DFT results

Compound  System  Method  Remark  Result
otherwise clean Si(001)-(2×1) surface  reaction Al(CH3)2* → AlCH3* + CH3* (decomposition of an adsorbed fragment; the group's CH3 moves to a surface Si atom that is three or more bonds from its site, and its Al atom bonds to a surface Si atom that is two bonds from its site) at the two atoms of one dimer (Si-Al(CH3)2 and Si-CH3), lateral cell area of 2.36 nm²  r2SCAN+rVV10  not checked against measurements; a state with two lone dangling bonds may have a lower, spin-polarized form; the surface rearranged as it relaxed  reaction energy (ΔE_rxn) -1.13 eV
porous organosilicate glass (SiCOH) with two methyl groups to three Si (modelled as Si27C18O45H54)  reaction Si-O + H2O → Si-OH + H-O of one molecule with one Si-O bond, at one 1.61 Å bond picked for a low transition state, with the attacked Si bonded to 4 O, and the leaving O to 2 Si at an angle of 133° to the bond  r2SCAN+rVV10  the glass is a bond-switching model  zero-point vibrational energy correction for the pre-reactive complex with respect to the separated molecule and glass 0.06 eV; zero-point energy correction to the transition-state energy relative to the free gas and the empty glass 0.00 eV; ΔE_ZPE for the reaction (starting from the free gas and the empty glass) 0.10 eV
NO(ads) layer on TiSi2(131) (C54 phase, Si/Ti-term., a < b < c)  lateral cell area: 1.11 nm²  rev-vdW-DF2  -  eΦ at an adsorbate coverage of 0.9 per nm² 4.75 eV; average Bader charge per adsorbate at a coverage of 0.9 nm⁻² -1.70 e; eΦ at an adsorbate coverage of 3.6 per nm² 5.72 eV; average Bader charge per adsorbate at a coverage of 3.6 nm⁻² -1.72 e; eΦ at an adsorbate coverage of 5.4 per nm² 6.00 eV; average Bader charge per adsorbate at a coverage of 5.4 nm⁻² -1.83 e
SiO2 on Si(001) (model 2)  O atom (bonded to 2 Si at 1.62 to 1.64 Å with an angle of 145°; 3.4 Å from the defect's centre; 1.4 Å into the amorphous SiO2 from the interface) at a Si dangling bond (backed by three Si, a model of the Pb1 centre) (charge 0; spin moment 1 μB; 1.1 Å into the Si from the interface) in a stack  HSE06 ΔSCF  atoms' shifts narrowly missed their lab check; one small model of the interface; the mean of any spin-split line  ΔEB(O 1s) relative to the same atom in the defect-free system -0.04 eV
decomposition of surface-bound N2H4 to surface-bound NH2NH and hydrogen adatom on Mo(110)  -  optB88-vdW//rev-vdW-DF2  not checked against measurements  ΔEr (each adsorbed species calculated separately) -1.24 eV
MoF2* → MoF* + F* on the Si-terminated Mo3Si(110) surface  -  r2SCAN+rVV10//rev-vdW-DF2  the same calculation in rev-vdW-DF2 missed its lab check  reaction barrier measured from the adsorbed reactant 0.09 eV
the aqueous cleavage of the Si-N bond of SiF3-NHSi(OH)3 (a cluster model of silicon nitride) by HF  3 further explicit waters, etchant at 1 mol/L, associative path  r2SCAN-D4/SMD//B3LYP-D4  this method missed its lab check; the change with temperature is unreliable; ωB97M-V's Si-N barriers are far below those from measured etch rates  log10 k (Eyring, per bond, k in s⁻¹, 80 °C, 1 M etchant) 8.2
amorphous Si3N4 with 4.3 NH2 and 4.3 NH per 100 Å² of surface  reaction RuO4 → RuO4* (in which the surface's Si-N bond parts) at a full inhibitor layer of 2,2,6,6-tetramethyl-3,5-heptanedione (enol) (bound by Hthd + NH2* → C11H19O2* + NH3; 1.7 per nm²), slab cell with a surface area of 1.16 nm²  HSE06-D3(BJ)//r2SCAN+rVV10  not checked against measurements; a structure isn't fully relaxed; from a constrained structure, not a true saddle; its edge-sharing tetrahedra may be unusually reactive; its electronic state is in doubt; one patch of a glass that a learned potential made; other bonds change too; the slab has a lower form  energy of the transition state with respect to the separated reactants 2.10 eV; energy barrier with respect to the adsorbed state 2.48 eV; increase in TS energy caused by the inhibitor, relative to the uninhibited surface, each at its best site 1.55 eV